DFT results

SnO$_{2}$, atomically thin sheet, double layer, interlayer rotation 180°, O–O eclipsed across the interface; PBE+D3(BJ); IP: 8.3 eV
Ba2Cd2BiAsF2 (P21/m), 2 + 2 superlattice; DFT (PBE); mean atomic volume: 26 Å³/atom
Cr2Se2Te, sheet, two layers, turned 180°, Te over Se; rev-vdW-DF2; length of lattice vector a: 3.659 angstrom; average nearest-neighbour interatomic distance: 2.579 angstrom; out-of-plane distance between the outermost atoms: 16.03 angstrom; centre-to-centre interlayer spacing: 9.923 angstrom
CdZnSe2 (P-4m2); DFT (r2SCAN); CBM effective mass: 0.10 m₀